DFT results

When monoclinic ordered HgSe0.5S0.5 (Cm) is calculated with r2SCAN, the transverse acoustic velocity vT in polycrystalline form is 1.326 km/s and the θD from the mean sound velocity is 147.2 K.
When orthorhombic AlCaCu (100) (Pnma) (7.0 Å film) is calculated with PBEsol, the surface formation energy is 1.12 J/m^2.
When monoclinic InNa4ScSe8Y2 (C2/m) is calculated with PBEsol, the me* is 0.16 m_0.
We ran BEEF-vdW on monoclinic AlBa3GaGeSi (Cc) (remark: doubtful: it includes the strain energy of another functional's geometry) and found that its mixing energy relative to Ba3Al2GeSi and Ba3Ga2GeSi in the C2/c structure is -2.242 meV per atom.
When tetragonal NdRhSi3 (I4mm) is calculated with HSE06, the calculated bandgap is 0.00 eV.
When monoclinic Co8NiPd2 (C2/m) is calculated with EAM (force field), the average volume per atom is 11.9 A^3/atom.
When triclinic O8PdPtTc2 (P-1) is calculated with PBEsol, the average volume per atom is 10.8 A^3/atom.
We ran r²SCAN+rVV10 on orthorhombic CrMnO8Sb2 (010) (Cmmm) (9.9 Å film) (remark: not the ground state) and found that its E_vac − E_CBM is 6.11 eV.
We ran r²SCAN+D3(BJ)-ATM on silicon incorporated on the bismuth sublattice in orthorhombic Al2BiLaO6 (Imm2) (1 in 4) and found that its calculated width of the largest electronic gap close to EF is 2.050 eV and its calculated energy gap between occupied and unoccupied states is 1.568 eV.
When orthorhombic Mo4NbW (100) (Cmm2) (7.9 Å film) is calculated with mBEEF, the density of states within about 0.2 eV of the Fermi energy is 0.838 states/eV per atom.
When Zr substituting for Li in Li2O (Fm-3m) (1 in 32) is calculated with HSE06, the substitutional energy is 6.73 eV.
When the (001) surface of CrPdAs (Pnma) (7.5 Å film) is calculated with HSE06, the E_vac − EF is 4.56 eV.
When trigonal CoCuIrRh (11-20) (P3m1) (6.6 Å film) is calculated with r2SCAN, the calculated bandgap is 0.00 eV.
We ran PBEsol on tetragonal Ga2PoSe4 (I4/m) and found that its me* is 0.21 m_0.
When orthorhombic BaCaSi (100) (Pnma) (4.2 Å film) is calculated with HISS+SOC, the calculated bandgap is 0.63 eV.
We ran r2SCAN on orthorhombic SiWZr (001) (Pnma) (8.2 Å film) and found that its surface formation energy is 2.63 J/m^2.
We ran PET-OMAD-S (machine-learned potential) on monoclinic AgCl6InK (C2) and found that its K0 is 15 GPa.
We ran PBEsol on tetragonal AgPS4Zn (100) (I-4) (8.5 Å film) and found that its valence band maximum below the vacuum level is 6.06 eV.
We ran r2SCAN on monoclinic La4Mg4N4O3S (Cm) and found that its me* is 0.45 m_0.
We ran optB88-vdW on cadmium incorporated on the aluminum sublattice (13-fold site) in tetragonal Al5Fe2Ti (I4/mmm) (1 in 20) (remark: doubtful: it includes the strain energy of another functional's geometry) and found that its substitutional energy is 1.24 eV.
We ran PET-OMAD-S (machine-learned potential) on arsenic incorporated on the antimony sublattice in hexagonal C2PSbSc4 (P-6m2) (1 in 4) and found that its substitutional energy is -0.05 eV.
When hexagonal AgIn3 (11-20) (P-6m2) (8.1 Å film) is calculated with PBEsol (remark: doubtful: the cells may differ in a second way, such as a distortion that only some of them made, so their differences needn't come from the stated change), the E_vac − EF is 4.01 eV.
When cadmium incorporated on the magnesium sublattice in tetragonal Ag4BaMg2 (I4/mmm) (1 in 8) is calculated with r²SCAN+SOC, the density of states within about 0.4 eV of the Fermi energy is 0.364 states/eV per atom.
When platinum incorporated on the lead sublattice in plattnerite (lead dioxide) (1 in 8) is calculated with HSE06, the calculated energy gap between occupied and unoccupied states is 0.000 eV.